Simulation summary

Within PET-MAD-S 1.6 (machine-learned potential), Sb2Ga2STe4Se (Cm) (remark: doubtful: it includes the strain energy of another functional's geometry) is found to have an energy of mixing from Sb2Ga2SSe5 and Sb2Ga2STe5 in the Cm structure of 1.284 meV/atom.